ScAgGa in Amm2 was studied in r2SCAN, where its average DOS within approximately ±0.4 eV of the Fermi level equals 0.605 states/eV per atom.